AuCuSn2 (space group Imm2) | DFT (PBE) | mean density of states in a window of roughly ±0.2 eV centred on E_F 0.335 states/eV per atom
Ge1 Li1 Si1 (space group R3m, #160) | r2SCAN+D3(BJ)-ATM (remark: doubtful: it includes the strain energy of another functional's geometry) | E_f -0.06 eV/atom
In1 N5 Sc3 Y1 (space group Cm, #8) | vdW-DF-C09 | harmonic average of the effective mass of holes over crystal directions 0.608 m₀
hexagonal zinc selenide, (11-20) facet, 8.0 Å slab | HSE06@PBE | calculated electronic band gap 3.19 eV; vs experiment: bulk ZnSe (wurtzite, P63mc): band gap = 2.8 eV (0 K, direct)
ordered Ge₀.₇₅Sn₀.₂₅ (space group P3m1, #156), (11-20) facet, film thickness: 8.3 Å, termination: H | WC | ionization energy 4.55 eV
Ca10 Cd1 O12 Zn1 (space group C2/m, #12) | revPBE+D3(BJ) | formation energy referenced to the P2/m phases of Ca₅ZnO₆ and Ca₅CdO₆ 1.731 meV per atom
Ga2 N1 P1 (space group P3m1, #156), (11-20) facet, 5.3 Å slab | DFT (PBEsol) | electron affinity 4.40 eV
AlSe (aluminum monoselenide) (space group C2/m, #12), two-dimensional (2D) nanosheet, 1 layer thick | r2SCAN+D4 | E_f -0.71 eV/atom
Ga5AsSb4 (space group Imm2) | MACE-MPA-0 (machine-learned potential) | bulk modulus B 49 GPa
alpha-germanium monosulfide, two-dimensional (2D) nanosheet, 2L | rev-vdW-DF2 (remark: doubtful) | effective mass of electrons 1.26 m₀
kesterite-type copper zinc silicon selenide, substitutional Al impurity at the Zn site (Al_Zn), 1-in-4 replacement | PBEsol+D3 (remark: doubtful: it includes the strain energy of another functional's geometry) | energy of substitution 0.60 eV
ordered Hf₀.₅Zr₀.₅ (space group P-6m2, #187), (11-20) facet, 9.7 Å slab | DFT (PBE) | mean distance to the closest neighbouring atom 3.043 angstrom | slab thickness between the outermost nuclei 7.784 angstrom | separation of the closest pair of atoms 3.011 angstrom
LiAlF4 (space group P-43m) | SevenNet-0 (machine-learned potential) | atomic volume 12.5 Å³/atom
As2 Ga5 P2 Sb1 (space group R3m, #160), (11-20) facet, 4.1 Å slab | PBE+D3 | electron affinity 3.78 eV
ordered Hf₀.₂Zr₀.₈N (space group Immm, #71) | r2SCAN+rVV10 (remark: doubtful: it includes the strain energy of another functional's geometry) | E_f -2.07 eV/atom
C1 N1 Nb1 Ta1 (space group R3m, #160), (11-20) facet, 4.7 Å slab | DFT (PBEsol) | mean distance to the closest neighbouring atom 2.129 angstrom | slab thickness between the outermost nuclei 3.176 angstrom | separation of the closest pair of atoms 2.065 angstrom
Hf1 S1 Se1 (space group P2₁/m, #11), two-dimensional (2D) nanosheet, 2L | optB88-vdW (remark: doubtful: the result may have an error that comes from the set-up or the analysis) | effective mass of electrons 0.41 m₀
Mg3B2O6 (space group Pnnm), neutral Mg vacancy (site 1 of 2), 44-atom cell | DFT (PBEsol) | total spin magnetic moment of the cell 2 μ_B | max. atomic spin moment m_s 0.206 μ_B
Mo2Fe (space group Fmmm), (001) surface, 12.9 Å film | DFT (PBE) (remark: doubtful) | mean density of states in a window of roughly ±0.2 eV centred on E_F 0.911 states/eV per atom | max. atomic spin moment m_s 2.230 μ_B
CdCl2-type cadmium bromide | DFT-LDA | atomic volume 26.0 Å³/atom
In2Ga3P2As3 (space group Cm) | DFT (PBEsol) | E_f -0.27 eV/atom
IrO2 (space group P42/mnm), Fe substituting for Ir, 1 in 8 | DFT (PBEsol) | mean density of states in a window of roughly ±0.4 eV centred on E_F 0.490 states/eV per atom | spin polarisation in the vicinity of the Fermi level -3.47 % | total spin magnetic moment of the cell 0.970 μ_B | max. atomic spin moment m_s 0.968 μ_B
Al1 Si2 Y2 (space group Immm, #71) | DFT (PBEsol) | mean density of states in a window of roughly ±0.4 eV centred on E_F 0.431 states/eV per atom
GaVC2 (space group P63mc) | WC (remark: doubtful: it includes the strain energy of another functional's geometry) | E_f 0.38 eV/atom
CrP (chromium phosphide) (space group P6₃/mmc, #194) | DFT (PBEsol) (remark: doubtful: it includes the strain energy of another functional's geometry) | E_f -0.60 eV/atom; vs experiment: CrP (Pnma): formation enthalpy = -106.7 kJ/mol (298 K)
AlB2-type tantalum diboride (space group P6/mmm, #191), (11-20) facet, 7.7 Å slab | rev-vdW-DF2 | calculated electronic band gap 0.00 eV; vs experiment: bulk TaB2 (P6/mmm): band gap = 0 eV (metallic, no gap)
Lu1 Os2 Si2 (space group I4/mmm, #139), (100) facet, 8.2 Å slab | DFT (PBEsol) | mean distance to the closest neighbouring atom 2.497 angstrom | slab thickness between the outermost nuclei 6.366 angstrom | separation of the closest pair of atoms 2.341 angstrom
GaNbO₄ (gallium niobate) (space group C2/m, #12) | DFT (PBE) (remark: doubtful: it includes the strain energy of another functional's geometry) | E_f -2.29 eV/atom
InGa3SeS3 (space group P3m1), P substituting for Se, 1 in 4 | r2SCAN+D4 | total spin magnetic moment of the cell 1 μ_B | max. atomic spin moment m_s 0.204 μ_B
Bi4Sb2Te9 (space group C2/m) | PBE+D3(BJ) | E_f -0.19 eV/atom
TiVW2O10 (space group Pmm2) | r2SCAN meta-GGA | net magnetization 0.05 μB per atom
ordered Bi₂Te₁.₅S₁.₅, two-dimensional (2D) nanosheet | DFT (PBE) | ΔE_mix vs. isostructural 2D Bi₂Te₃ and 2D Bi₂S₃ 40.90 meV per atom